| Formula | Space group | System | Functional | Remark | Result | observed |
|---|---|---|---|---|---|---|
| GaAlAs2 | #156 | lead incorporated on the gallium sublattice (site 1 of 3), 1/12 substitution | r2SCAN | - | unit-cell edge length a 4.025 angstrom; unit-cell edge length c 19.88 angstrom; average bond length at the dopant site (4 nearest neighbors) 2.715 angstrom; volume change per atom 1.815 % | - |
| PuRu | #221 | - | PBEsol | doubtful | unit-cell edge length a 3.316 angstrom; ρ_calc 15.72 g cm⁻³; mean NN distance 2.872 angstrom; shortest interatomic distance 2.872 angstrom | a = 3.363 Å (CsCl type), density 14.87 g/cm³ (CsCl type, from X-ray cell) |